(0001) rhombohedral PbSn15S32 surface [R-3m] by r²SCAN (remark: may be polar) -> surface energy γ 0.4 J/m^2